Computed values

1. orthorhombic Al₄PAs₂Sb (Pmm2): DFT-PBEsol calculated Eg^dir 0.847 eV